| Compound | Symmetry | Method | Largest single-site spin moment (m_max) [μB] |
|---|---|---|---|
| SrEu₃O₄ | Pm-3m, No. 221 | GGA-PBEsol | 6.734 |